DFT results

Compound, System, Functional, Magnetic moment from the spin density inside the W's atomic spheres at a simulation time of 16.19 fs [Bohr magnetons], Magnetic moment from the spin density inside the W's atomic spheres at a simulation time of 31.59 fs [Bohr magnetons], Magnetic moment from the spin density inside the W's atomic spheres at a simulation time of 49.19 fs [Bohr magnetons], Magnetic moment from the spin density inside the W's atomic spheres at a simulation time of 68.99 fs [Bohr magnetons], Magnetic moment from the spin density inside the W's atomic spheres at a simulation time of 94.83 fs [Bohr magnetons], Magnetic moment from the spin density inside the W's atomic spheres at a simulation time of 124.83 fs [Bohr magnetons]
(110)-oriented tungsten with 3.5 × 10¹⁴ hydrogen atoms/cm² added to its bare surface, "recoil ejection of W from the surface, single MD trajectory, 11.21 eV outward normal recoil of W (10 W-W, 1 W-H surface bonds, depth 1.06 Å below the top atom), cell area 0.85 nm², 0 K", r2SCAN molecular dynamics, 0.00, 1.41, 2.18, 3.30, 3.91, 4.19